Al2TeSe2 (space group I41md), F on Se's site; r2SCAN+rVV10 with HSE06 band edges; trap level Et − Ev (1+/1-) 1.83 eV; trap depth Ec − Et (1+/1-) 1.46 eV
IrSb2 (space group P2_1/c), (001) surface plane, Sb-terminated, with Sb and Ir beneath; r2SCAN; theoretical band gap energy at the crystal face 0.00 eV
rock-salt SrO, substitutional C on the O site (CO); DD-RSH-CAM (remark: further charges may be stable); trap level Et − Ev (4+/0) 3.18 eV; trap depth Ec − Et (4+/0) 3.21 eV; trap level Et − Ev (0/1-) 4.58 eV; trap depth Ec − Et (0/1-) 1.81 eV; trap level Et − Ev (1-/2-) 5.55 eV; trap depth Ec − Et (1-/2-) 0.84 eV
4H-SiC, substitutional Ru on the C site (RuC), site 2a at 0 0 0.19; r2SCAN with HSE06 band edges; trap level Et − Ev (0/1-) 2.95 eV; trap depth Ec − Et (0/1-) 0.19 eV; trap level Et − Ev (1-/2-) 3.05 eV; trap depth Ec − Et (1-/2-) 0.09 eV
MgZn2O3 (space group Imm2), Zn vacancy defect (VZn), in the growth that favours it most; r2SCAN with HSE06 band edges; formation energy (EF = Eg/2) 3.85 eV
ZnIn2Se2S2 (space group P1), substitutional Li on the Zn site (LiZn), in the growth that favours it most; r2SCAN+rVV10 with HSE06 band edges (remark: further charges may be stable); formation energy in the +1 charge state with the Fermi level at the valence band maximum 1.88 eV; formation energy in the 0 charge state with the Fermi level at the valence band maximum 1.28 eV; formation energy in the -1 charge state with the Fermi level at the valence band maximum 1.70 eV
Rb2PbO3 (space group Pnma), F on O's site, site 4c at 0.34 0.25 0.39, in the growth that favours it most; r2SCAN with HSE06 band edges (remark: further charges may be stable); formation energy (EF = Eg/2) 0.52 eV
CsErCdTe3 (space group Cmcm), antisite Cd on the Cs sublattice (CdCs), in the growth that favours it most; r2SCAN+rVV10 with HSE06 band edges; formation energy (EF = Eg/2) 1.25 eV